r²SCAN gives YPdPtAu (space group Pmmm) a nearest neighbours (Pt–Au) of 2.90 Å and a nearest neighbours (Y–Pd) of 2.90 Å.
r²SCAN predicts that TaMnNiPt (space group Pmmm) has a nearest neighbours (Ni–Pt) of 2.66 Å and a nearest neighbours (Ta–Mn) of 2.66 Å.